Cs₂HfF₆ [P-3m1] by r2SCAN+rVV10 => lowest optical vibration at Γ 64 cm⁻¹, highest vibration at Γ, with the longitudinal shift 586 cm⁻¹